Calculated properties

Crystal  Space group  Case  Method  Remark  Result
tetragonal ordered Mg<sub>0.5</sub>Cd<sub>0.5</sub>S  P-4m2  -  r2SCAN  -  average Bader charge of Mg 1.68 e; average Bader charge of Cd 0.93 e; average Bader charge of S -1.30 e
orthorhombic La<sub>2</sub>Au<sub>3</sub>Zn<sub>5</sub>  Ibam  -  r2SCAN  -  reflectance at a wavelength of 450 nm 54 %; reflectance at a wavelength of 550 nm 60 %; reflectance at a wavelength of 633 nm 66 %; reflectance at a wavelength of 650 nm 68 %
orthorhombic Cs<sub>2</sub>TiSb<sub>2</sub>  Ibam  121Sb Mössbauer spectrum  r2SCAN+rVV10  -  Sb Mössbauer shift δ (w.r.t. InSb) 0.63 mm/s; e²qQ for Sb -6.23 mm/s; zz component of the Sb electric-field-gradient tensor in its principal axis system 14.2 ×10²¹ V/m²; quadrupole asymmetry parameter for antimony 0.31
rhombohedral Cu<sub>4</sub>Ga<sub>3</sub>  R-3  -  r2SCAN  -  orbital-resolved DOS at E<sub>F</sub> for Cu 3d (eV⁻¹ per Cu atom) 0.094; orbital-resolved DOS at E<sub>F</sub> for Ga 4s (eV⁻¹ per Ga atom) 0.16; orbital-resolved DOS at E<sub>F</sub> for Ga 4p (eV⁻¹ per Ga atom) 0.25
tetragonal Pd<sub>12</sub>Cu<sub>3</sub>Sn  P4/mmm  -  r2SCAN  -  average interband dielectric loss factor ε″ over the 800–2500 nm band 49
hexagonal CsBaHg<sub>4</sub>  P6/mmm  -  r2SCAN  -  average interband dielectric loss factor ε″ over the 800–2500 nm band 15
Ca3MgNp2N6  C2/m  -  r2SCAN  -  effective mass of electrons 0.85 m0
monoclinic RaSrCuO<sub>3</sub>  C2/m  -  HSE06  -  largest absolute integrated magnetization in any Cu atomic sphere 0.62 μB
tetragonal LiSi<sub>2</sub>B  P4<sub>2</sub>/nmc  -  r2SCAN  -  calculated minimum direct band gap 1.43 eV
monoclinic Nb<sub>5</sub>C<sub>2</sub>  C2/c  -  r2SCAN  -  unscreened Drude plasma energy 2.63 eV; smallest principal Drude plasma energy ħω_p 2.39 eV; lowest plasmon energy 21.39 eV; solar absorptance α<sub>s</sub> (opaque) 42 %; visible light transmittance of a 10 nm film 21 %; hyperbolic spectral bandwidth Δ(ħω) 0.00 eV
orthorhombic SrCo<sub>2</sub>GaN  Cmcm  -  r2SCAN  -  ρλ product along the least favorable axis 27.4 ×10⁻¹⁶ Ω m²
orthorhombic Rb<sub>2</sub>Zn<sub>5</sub>As<sub>4</sub>  Cmcm  -  r2SCAN  -  band gap pressure coefficient 49.0 meV/GPa; calculated band gap volume deformation potential -2.45 eV; hydrostatic bulk modulus 50.0 GPa
orthorhombic YAuGa  Pnma  -  r2SCAN  -  imaginary dielectric function ε<sub>2</sub> (interband only) at 3 eV 10; imaginary dielectric function ε<sub>2</sub> (interband only) at 5 eV 8.8
monoclinic Ra<sub>2</sub>OsO<sub>5</sub>(OH)  Cm  -  HSE06  -  calculated bandgap 1.45 eV
Cs2RbCdF6  Fm-3m  -  r2SCAN  -  volume-normalised absorption cross-section of a small spherical particle in water over 400–700 nm 9.2 μm²/μm³; volume-normalised absorption cross-section of a small spherical particle in water over 700–1350 nm 4.2 μm²/μm³
tetragonal Pt<sub>9</sub>AgZn<sub>2</sub>  P4/mmm  -  r2SCAN  -  volume 15.1 A^3/atom
monoclinic Ca<sub>2</sub>AlMoO<sub>6</sub>  P2<sub>1</sub>/c  -  r2SCAN+U  -  band gap pressure coefficient -6.9 meV/GPa; calculated band gap volume deformation potential 1.30 eV; calculated hydrostatic deformation potential of the lowest direct gap (dE/d ln V) 0.41 eV; d ln μ/d ln V of the magnetic moment μ 0.29; hydrostatic bulk modulus 188 GPa
monoclinic SrCuTaS<sub>4</sub>  P2<sub>1</sub>/m  -  r2SCAN+rVV10  -  calculated bandgap 2.15 eV
tetragonal Mg<sub>3</sub>InSn<sub>4</sub>  P4/mmm  -  r2SCAN  -  unscreened Drude plasma energy 8.30 eV; smallest principal Drude plasma energy ħω_p 6.67 eV; lowest plasmon energy 12.60 eV; plasmonic figure of merit −ε′/ε″ at 633 nm 1.3; solar absorptance α<sub>s</sub> (opaque) 17 %; visible light transmittance of a 10 nm film 15 %
BaCoNiGe2  I-4m2  -  r2SCAN  metallic, and in good metals electrons carry most of the heat  K/μ 1.77; longitudinal wave speed c<sub>L</sub> 3.99 km s⁻¹; transverse elastic wave velocity v<sub>t</sub> 2.26 km s⁻¹; average elastic wave velocity v<sub>m</sub> 2.52 km s⁻¹; θ<sub>D</sub> 275 K; minimum lattice thermal conductivity κ<sub>min</sub> 0.64 W/(m·K)
monoclinic BaH<sub>2</sub>Te<sub>2</sub>O<sub>8</sub>  P2<sub>1</sub>/c  -  r2SCAN  -  average Bader charge of Ba 1.73 e; average Bader charge of H 0.64 e; average Bader charge of Te 3.40 e; average Bader charge of O -1.23 e
Mo3Al2GeSi3  C2  -  r2SCAN  -  real part ε<sub>1</sub> of the complex permittivity for 633 nm light 19; imaginary permittivity ε″ at 633 nm 17
Cs2PtTeO6  P-3m1  -  r2SCAN with spin–orbit coupling  -  valence-band spin splitting Δ<sub>v</sub> 0.00 meV; valence-band spin-splitting constant 0.00 eV Å; conduction band spin-splitting energy 0.00 meV; coefficient α of the linear-in-k spin splitting in the conduction band 0.00 eV Å
monoclinic NiRhBi<sub>6</sub>  C2/m  -  r2SCAN+rVV10  -  minimum Ni–Bi interatomic distance 2.64 Å; minimum Rh–Bi interatomic distance 2.70 Å